Simulation summary

sodium carbonate (Na2CO3) (space group P2_1/m) by TASK (remark: doubtful) -> direction-averaged hole mass m_h (harmonic mean) 5.874 m_e
uranium trisilicide (USi3) (space group Pm-3m), under biaxial strain of +1.5% in the (001) plane, other dimensions fixed by HSE06 -> minimum optical phonon frequency ω_min at the Γ point (imaginary modes negative) 176.7 cm⁻¹